Compound; Space group; System; Method; Remark; Result
zinc-blende InSb; F-43m; Gd on In's site; r²SCAN+rVV10; -; Bader charge of the Gd atom (defect charge 0) 1.59 e
AlGa₇As₈; F-43m, #216; Gd replacing Al (Gd_Al), ordered alloy; r²SCAN; -; Bader charge of the Gd atom (defect charge 0) 1.66 e
AlSb; F-43m; Gd on Al's site; r²SCAN+rVV10; this charge state isn't settled; "Bader charge of the Gd atom (defect charge 0) 1.55 e; Bader charge of the Gd atom (defect charge -1) 1.36 e"